Task: estimate the DFT-r2SCAN result for hexagonal Hf3Zr3ZnSb2 [P-62m, #189].
Answer: CIELAB lightness L* 76, CIE 1976 a* coordinate -3, b* coordinate in CIELAB colour space 3 and CIELAB chroma C* 4

Task: estimate the DFT-r2SCAN result for La2Si3O9 [C2/m].
Answer: number of electrons in occupied 2p states per O atom 5.0 and VBM-referenced center of mass of the occupied O 2p partial DOS -2.71 eV